Calculated properties

ordered Ga0.5Al1.5O3 in R-3, Cl substitutional on O (Cl_O), site 18f at 0.0 0.31 0.13 by r²SCAN with HSE06 band edges -> (+1/0) defect level above the top of the valence band 5.84 eV, (+1/0) defect level below the bottom of the conduction band 1.04 eV